DFT results

With r2SCAN+rVV10, we obtain for a single adatom of Co on the Mo(110) substrate capped with one pseudomorphic Ag layer (remark: the clean slab's structure differs between functionals; the added element's arrangement is assumed) a minimum adatom–Ag distance at the TS of the lowest-barrier hop of 2.50 Å, an adatom height at the transition state of the easiest hop, relative to the clean surface's outermost atom of 1.96 Å, a Bader charge at the transition state for the most favourable hop of 0.19 e and a Hirshfeld spin moment (absolute value) of the diffusing adatom at the top of the lowest hopping barrier of 2.19 μB.
Calculations on a Cu monomer on Ag(111) with r2SCAN+rVV10 yield a minimum adatom–Ag distance at the TS of the lowest-barrier hop of 2.46 Å, an adatom height at the transition state of the easiest hop, relative to the clean surface's outermost atom of 1.82 Å, a Bader charge at the transition state for the most favourable hop of 0.05 e and a Hirshfeld spin moment (absolute value) of the diffusing adatom at the top of the lowest hopping barrier of 0.00 μB.
Calculations on a lone Ag adatom on a single pseudomorphic Ag layer supported on Ru(0001) with r2SCAN+rVV10 (remark: the added element's arrangement is assumed) yield a minimum adatom–Ag distance at the TS of the lowest-barrier hop of 2.67 Å, an adatom height at the transition state of the easiest hop, relative to the clean surface's outermost atom of 2.20 Å, a Bader charge at the transition state for the most favourable hop of 0.05 e and a Hirshfeld spin moment (absolute value) of the diffusing adatom at the top of the lowest hopping barrier of 0.00 μB.